First-principles data

With binary-encounter-Bethe (BEB) theory on Hartree-Fock orbitals with an ωB97M-V threshold, we obtain for gaseous Sn(SH)2 (name: bis(sulfanyl)tin) (remark: not checked against measurements) a k_ion (Maxwellian electrons, k_BT = 2 eV) of 6.6e-16 m³/s, a k_ion (Maxwellian electrons, k_BT = 3 eV) of 4.6e-15 m³/s, a k_ion (Maxwellian electrons, k_BT = 5 eV) of 2.5e-14 m³/s and a k_ion (Maxwellian electrons, k_BT = 10 eV) of 1.1e-13 m³/s.